DFT results

Task: estimate the LDA (VWN) result for a FeB-type HfSi(001) slab (space group Pnma) (10.4 Å film).
Answer: N(E) within ~0.2 eV of EF 0.626 states/eV per atom

Task: estimate the DFT (LDA) result for a hexagonal close-packed Ni(0001) slab (11.9 Å film).
Answer: N(E) within ~0.2 eV of EF 1.973 states/eV per atom, degree of spin polarisation around EF -81.31 % and largest atomic spin magnetic moment 0.628 Bohr magnetons

Q: What does DFT-PBEsol give for CoNiSi4 (space group R-3m)?
A: The N(E) within ~0.2 eV of EF is 0.180 states/eV per atom.

Task: estimate the DFT-PBEsol result for the (11-20) surface of Li4MgHg2Ge (space group R3m) (9.1 Å film).
Answer: N(E) within ~0.2 eV of EF 0.266 states/eV per atom

Task: estimate the DFT (LDA) result for a Ta4InTe4Se4(001) slab (space group F-43m) (16.8 Å film).
Answer: N(E) within ~0.2 eV of EF 0.467 states/eV per atom

Q: What does vdW-DF-cx give for a (110) slab of BeOs2Si (about 8 Å thick (on the ordered crystal's own axes))?
A: The N(E) within ~0.2 eV of EF is 0.727 states/eV per atom.

Q: What does DFT-PBE give for MgZr2TiBi2 (space group Immm)?
A: The N(E) within ~0.2 eV of EF is 0.657 states/eV per atom.

Task: estimate the DFT (LDA) result for PdNiGeSi (space group Pmn21).
Answer: N(E) within ~0.2 eV of EF 0.260 states/eV per atom

Task: estimate the DFT (LDA) result for an anti-rutile Ti2N(001) slab (7.5 Å film).
Answer: N(E) within ~0.2 eV of EF 0.969 states/eV per atom

Q: What does vdW-DF give for TiVO4 (space group Cmmm)?
A: The N(E) within ~0.2 eV of EF is 0.473 states/eV per atom, the degree of spin polarisation around EF is 99.75 % and the largest atomic spin magnetic moment is 0.934 Bohr magnetons.

Q: What does DFT-r2SCAN give for CuFeOSe (space group P3m1) (remark: not the ground state)?
A: The N(E) within ~0.2 eV of EF is 0.461 states/eV per atom, the ⟨vF⟩ is 2.508 10⁵ m/s, the degree of spin polarisation around EF is -47.23 % and the largest atomic spin magnetic moment is 3.448 Bohr magnetons.

Q: What does DFT-PBE give for a TaW(010) slab (space group Cmmm) (11.6 Å film)?
A: The N(E) within ~0.2 eV of EF is 0.813 states/eV per atom.

Task: estimate the DFT-PBEsol result for a B2 NiAl(110) slab (12.1 Å film).
Answer: N(E) within ~0.2 eV of EF 0.476 states/eV per atom

Q: What does DFT-r2SCAN give for a MgSc2Ga2(100) slab (space group P4/mbm) (14.5 Å film)?
A: The N(E) within ~0.2 eV of EF is 0.706 states/eV per atom.

Q: What does rSCAN give for W2GeSi3 (space group Amm2) (remark: doubtful)?
A: The N(E) within ~0.2 eV of EF is 0.095 states/eV per atom.

Task: estimate the WC result for WMoGeSi3 (space group Amm2).
Answer: N(E) within ~0.2 eV of EF 0.101 states/eV per atom